compound & space group & system & functional & remark & concentration of defects at which the phonon thermal conductivity at 300 K falls by 10% [cm⁻³] & concentration of defects at which the phonon thermal conductivity at 300 K falls by 50% [cm⁻³] \\
\hline
ZnInGaO$_4$ & #160 & substitutional B impurity at the Ga site (B$_{Ga}$), modelled as ordered, net defect charge +2 e, off-centre relaxation of B, scattering by free carriers omitted, mean over directions & PBEsol (partly with r2SCAN force constants) + T-matrix and Boltzmann transport & the same calculation in r2SCAN missed its lab check on dopants that give free carriers; the defect's scattering is probably a little low; the real, disordered material conducts heat much less well & 1.7e+19 & 2.8e+20 \\